First-principles data

formula  symmetry  case  functional  remark  result
a-HfAl₂O₅  -  one H2O molecule, lowest-energy site in one cell, centered 1.98 Å from the nearest atom of the pristine glass, shortest contact H–O 1.50 Å  rev-vdW-DF2 on r²SCAN+rVV10 geometries  not checked against measurements; a learned potential made the glass; for the intact gas, which may also react with the glass  gas insertion energy E_ins (w.r.t. the free gas, negative for binding) -0.94 eV
organosilicate glass (SiCOH) with CH3/Si = 2/3 (Si₂₇C₁₈O₄₅H₅₄ model)  -  reaction Si-O + HCl → Si-Cl + H-O of one molecule with one Si-O bond, attack at Si bearing 3 O and 1 C, leaving O attached to 2 Si with a bond angle of 140°, at one 1.64 Å bond selected for a low-energy product  rev-vdW-DF2 on r²SCAN+rVV10 geometries  the same calculation in r2SCAN+rVV10 missed its lab check on reaction energies; the glass is a bond-switching model  reaction energy relative to the gas-phase molecule and the pristine glass (negative = exothermic) -0.23 eV
gas-phase dissociative electron attachment e⁻ + SnH2Ph → SnHPh + H⁻  -  -  B2GP-PLYP-D3(BJ)//ωB97X-D3(BJ)  not checked against measurements  reaction threshold energy from thermochemistry at 0 K 1.27 eV
excess oxygen atom in a-Ru₃₇Ta₃₇N₂₆  -  in one cell, at the most stable site, with nearby atoms Ru 2.04, Ta 2.05, Ta 2.11, Ta 2.12 Å away, without zero-point energy  PBEsol on rescaled r²SCAN geometries  not checked against measurements; a learned potential made the glass  solution energy per atom at the most stable site relative to triplet O₂ gas -3.28 eV
TiCl3 adsorbed on Si/Ti-terminated C54-TiSi2(131) (axes a < b < c)  -  -  detailed balance with unit sticking on r²SCAN+rVV10//rev-vdW-DF2  the same calculation in rev-vdW-DF2 missed its lab check on binding energies  log₁₀ of the desorption rate coefficient in s⁻¹ at 200 °C -29.0; log₁₀ of the desorption rate coefficient in s⁻¹ at 300 °C -20.9; log₁₀ of the desorption rate coefficient in s⁻¹ at 400 °C -15.2
vapor-phase Ir(OAc) splitting into one iridium atom and OAc  -  -  r²SCAN-D4//ωB97X-D3(BJ)  not checked against measurements; a ground state's spin is unsure  ΔE_diss(0 K) 2.98 eV
Mg-doped wurtzite BeO with Mg on 25% of cation sites  -  unstressed, disorder represented by a single Be₃₆Mg₁₂O₄₈ quasirandom cell  r²SCAN+rVV10  -  mean in-plane Born effective charge of Be (plane normal to c) 1.82 e; average Born effective charge of Be along the c axis 1.86 e; mean in-plane Born effective charge of Mg (plane normal to c) 1.89 e; average Born effective charge of Mg along the c axis 2.02 e; mean in-plane Born effective charge of O (plane normal to c) -1.84 e; average Born effective charge of O along the c axis -1.90 e
α-quartz SiO2(0001) with 9.7 geminal silanols per nm²  -  recoil ejection of OH from the surface, OH recoiling as a unit along the outward normal, bound to the surface by 1 O–Si bond, its O initially 0.01 Å below the uppermost atom, 1.44 nm² supercell at 0 K  PBEsol on r²SCAN geometries  not checked against measurements  unrelaxed removal energy of neutral OH (all atoms fixed) 6.70 eV
clean Si(001)-(2×1) under −3.0% biaxial strain  -  reaction Ge (second layer) + Si (top layer) → Ge (top layer) + Si (second layer) (direct exchange between the top two layers; the two bonded atoms swap places directly, with no adatom or vacancy to help), slab model with a 2.22 nm² lateral cell  transition-state theory on r²SCAN+rVV10  not checked against measurements; a bare dimer is flat rather than buckled in some state  decadic logarithm of the kinetic constant for passing over the barrier, k in s⁻¹, at 400 °C 3.1; decadic logarithm of the kinetic constant for passing over the barrier, k in s⁻¹, at 600 °C 5.5; decadic logarithm of the kinetic constant for passing over the barrier, k in s⁻¹, at 800 °C 7.1; decadic logarithm of the kinetic constant for passing over the barrier, k in s⁻¹, at 1000 °C 8.1
non-crystalline InGaZnO₄ formed by cooling at 270 kelvin per picosecond  -  Zn atom (bonded to 4 O at 1.89 to 1.99 Å), melt-quench model no. 2, without defects  LAK on r²SCAN geometries  such values missed their lab check; a learned potential made the glass  ⁶⁷Zn quadrupole coupling C_Q (eQV_zz/h) 20.7 MHz
gaseous GaF3(thf)  -  name: trifluoro(tetrahydrofuran)gallium  ωB97M-V//ωB97X-D3(BJ)  not checked against measurements  vertical ionisation energy (VIE) 11.67 eV; ionization energy (adiabatic, cation in loosely held pieces) 10.32 eV; adiabatic electron affinity (anion is a weakly bound complex of fragments) 0.81 eV; vertical photodetachment energy of the anion (loosely associated fragments) 3.62 eV
α-aluminum oxide  -  point defect Fe_Al, charge state +2, 3 unpaired electrons, free-carrier scattering neglected, defect concentration 1 × 10²⁰ cm⁻³, directionally averaged  PBEsol (partly with r²SCAN force constants) + T-matrix and Boltzmann transport  the same calculation in r2SCAN missed its lab check on dopants that give free carriers; leaves out scattering by the defect's spin or reorientation  lattice thermal conductivity κ_L at 300 K in the mass-only approximation for defect scattering 33.7 W/m-K
bare W(110) surface  -  reaction HfCp(NMe2)3 → C11H22HfN3* + H* (by C-H scission; HfCp(NMe2)3 = (cyclopentadienyl)tris(dimethylamido)hafnium) at a full inhibitor layer of pyrrole (bound by pyrrole → C4H4N* + ½ H2; 4.7 per nm²), less one molecule per cell,, 1.48 nm² of surface per supercell  optB88-vdW//r²SCAN+rVV10  not checked against measurements  apparent barrier (transition state vs. separated reactants) -0.32 eV; reaction barrier from the adsorbed state 1.00 eV; ΔE‡ shift of the TS level by the inhibitor (inhibited − uninhibited, best site on each) 2.20 eV
Ni(CH3CH(CH3)NC(CH3)NC(CH3)CH3)(iPr-amd) adsorbed on Ni-terminated δ-Ni2Si(100) (axes b < a < c)  -  iPr-amd: N,N'-diisopropylacetamidinate  rev-vdW-DF2  this method missed its lab check; some starts fell apart, so it may be short-lived  formation energy w.r.t. Ni(s) + CH₄(g) + NH₃(g) + H₂(g) 11.31 eV
O adsorbed on clean Cu(110), coverage 5.6 nm⁻²  -  periodic surface cell, 0.72 nm² in area  r²SCAN+rVV10  a rebuilt layer, which a real surface needn't reach; from a provisional projection  average back-bond ICOHP to Cu before surface modification (bonds that stay intact, surface Cu that receives 1 added O) -0.87 eV; post-modification mean ICOHP of surviving Cu-Cu back bonds at surface Cu bonded to 1 added O -0.79 eV
sodium–rubidium neutral-atom pair in isolation  -  lowest electronic state found, unrestricted calculation  scalar-relativistic PBE0  unlike r2SCAN's  difference between the numbers of majority- and minority-spin electrons at 0.3 Å 2; difference between the numbers of majority- and minority-spin electrons at 0.35 Å 2; difference between the numbers of majority- and minority-spin electrons at 0.4 Å 2; difference between the numbers of majority- and minority-spin electrons at 0.45 Å 2; difference between the numbers of majority- and minority-spin electrons at 0.5 Å 2; difference between the numbers of majority- and minority-spin electrons at 0.6 Å 2
3C-SiC:As (F-43m, [As] = 1.8×10²¹ cm⁻³, 3.7% of C sites)  -  periodic neutral impurities, r2SCAN lattice of the undoped host, spin-orbit coupling neglected  TASK on r²SCAN geometries  not checked against measurements  number of conduction electrons per impurity atom 1
amorphous InGaZnO_x (In/Ga/Zn molar ratio 1/1/4)  -  Ga atom (bonded to 4 O; 2.35 Å from the defect) at interstitial H (charge -1; as H on metal; nearest metals In at 1.8 Å, Ga at 2.4 Å, Zn at 2.6 Å, Zn at 2.7 Å and Ga at 3.3 Å)  r²SCAN  such values missed their lab check; a learned potential made the glass; usually not the lowest form at this charge  ⁷¹Ga C_Q -25.3 MHz; EFG asymmetry parameter η 0.42
rutile TiO2  P42/mnm  interstitial Co, with the pure elements as reservoirs  HSE  a lower state may be missing; a hybrid suits this metal reservoir poorly; not checked against measurements  formation energy with the Fermi level at midgap -1.91 eV; preferred defect charge q with the electron chemical potential at mid-gap 3 e; formation energy at the VBM for charge state +4 -7.71 eV; formation energy at the VBM for charge state +3 -7.03 eV; formation energy at the VBM for charge state +2 -4.93 eV; formation energy at the VBM for charge state +1 -1.83 eV
monoclinic hafnia  P2₁/c  point defect Pd_Hf, net magnetization 0 μB (q = 0), 1 μB (q = -1)  HSE  -  acceptor ionization energy (0/−1) 2.33 eV; charge-state transition level (0/−1) under the CBM 3.39 eV
hexagonal Au1 Ga1 Zr1  P6̄m2  r2SCAN lattice parameters and atomic positions  HSE  -  average Fermi velocity 4.39 ×10⁵ m/s
surface decomposition of CH₃OH* to CH₃O* + H* on the Al termination of Al₃Ti(110)  -  -  optB88-vdW//rev-vdW-DF2  not checked against measurements  reaction energy with each species adsorbed separately -0.97 eV
an adatom of Ti on free-standing monolayer WS2 (2H) under 4% biaxial tension  -  -  HSE  such sites, shapes and spins missed their lab check  total spin magnetization for charge state +2 2 μB; Ti–S bond length to the nearest neighbor (q = +2) 2.46 angstrom; out-of-plane height of Ti above the monolayer's outer atomic plane in the +2 charge state 1.51 angstrom; Bader (QTAIM) charge of the Ti atom, q = +2 1.42 e; total spin magnetization for charge state +1 3 μB; Ti–S bond length to the nearest neighbor (q = +1) 2.46 angstrom
gaseous Al(SiMe3)Cl2  -  name: dichloro(trimethylsilyl)aluminium  ωB97M-V without VV10//ωB97X-D3(BJ)  -  electric dipole moment 3.07 D
acetic acid adsorbed on 4H-SiC(0001), with one OH on each top Si atom  -  molecular adsorption, coverage 1.02 nm⁻²  r²SCAN+rVV10  not checked against measurements; an idealized termination  adsorption energy, negative when adsorption is favourable -0.65 eV
gaseous Mo(C6H6)2  -  p = 10 Pa, p(N₂) = 100 Pa  unimolecular rate theory on PBE0-D3(BJ)  the same calculation in ωB97M-V missed its lab check on main-group rates  decadic logarithm of the maximum total rate coefficient for single-step unimolecular decomposition in s⁻¹ at 100 °C -28.5; decadic logarithm of the maximum total rate coefficient for single-step unimolecular decomposition in s⁻¹ at 200 °C -18.5; decadic logarithm of the maximum total rate coefficient for single-step unimolecular decomposition in s⁻¹ at 300 °C -12.0; decadic logarithm of the maximum total rate coefficient for single-step unimolecular decomposition in s⁻¹ at 400 °C -7.5; lower bound on the temperature at which the total one-step unimolecular decomposition rate reaches 0.01 s⁻¹ 580 °C
the transition state for diffusion of C into the Ni/Si-terminated NiSi(111) surface  -  axes b < a < c, 1.3 C atoms/nm², between its most stable site up to 2.15 Å deep and that 2.15 to 4.3 Å deep  rev-vdW-DF2  -  maximum host-atom displacement 1.10 angstrom; deformation energy E_def of the host lattice 1.71 eV
elementary step CH₃C(O)₂CHC(CH)O* + O* → CH₃C(O)₂CHC(C)O* + OH* on Ru(101̄1)  -  -  harmonic transition-state theory on rev-vdW-DF2  this method missed its lab check on barriers  common logarithm of the rate constant of the forward reaction in s⁻¹ per site, at 200 °C and unit coverages -3.5; common logarithm of the rate constant of the forward reaction in s⁻¹ per site, at 300 °C and unit coverages -0.6; common logarithm of the rate constant of the forward reaction in s⁻¹ per site, at 400 °C and unit coverages 1.4; log10 of the reverse rate coefficient in s⁻¹ per surface site at 300 °C, for unit coverages of the reacting species -0.4
N on O's site in amorphous In-Ga-Zn oxide (In:Ga:Zn = 4:2:3)  -  charge 0, with N bonded to Zn at 2.00 Å, In at 2.17 Å, In at 2.20 Å, In at 2.36 Å  r²SCAN  a learned potential made the glass  atoms-in-molecules (AIM) charge on that nitrogen atom -1.19 e
amorphous In-Ga-Zn oxide (In:Ga:Zn = 10:1:1)  -  O atom (bonded to 3 In and 1 Zn at 2.11 to 2.26 Å), defect-free, quenched sample 3  HSE06 on r²SCAN geometries  such values missed their lab check; a learned potential made the glass; the sign means little, as η is near 1  oxygen-17 quadrupolar coupling C_Q -2.89 MHz
tetragonal PbTiO3  P4mm  Hf on Pb's site  r²SCAN with HSE06 band edges  a further charge may be stable  most positive stable charge state 2 e; minimum stable charge state 0.00 e
gaseous Al(O)Me  -  name: methyloxoaluminium  ωB97M-V//ωB97X-D3(BJ)  -  RMS orbital radius of the additional electron in the relaxed negative ion 2.3 angstrom